{"compound": "amorphous Si3N4, surface groups: 4.3 NH2/nm² + 4.3 NH/nm²", "system": "reaction N-H* + SiMe2(NMe2)2 → N-SiMe2(NMe2)* + HNMe2 (SiMe2(NMe2)2 = bis(dimethylamino)dimethylsilane), surface cell area 1.16 nm²", "method": "r²SCAN+rVV10", "remark": "not checked against measurements; its edge-sharing tetrahedra may be unusually reactive; one patch of a glass that a learned potential made; the slab has a lower form", "ΔE, separated reactants → adsorbed products [eV]": -0.90, "reaction energy from the separated reactants to the separated products [eV]": -0.47, "energy required to desorb the gaseous product [eV]": 0.43}
{"compound": "dissociation of adsorbed AlHI2 into adsorbed AlI2 and H on Cu(111)", "method": "RPBE//rev-vdW-DF2", "remark": "this method puts whole depositions too far uphill", "reaction energy for separately adsorbed reactants and products [eV]": -0.18}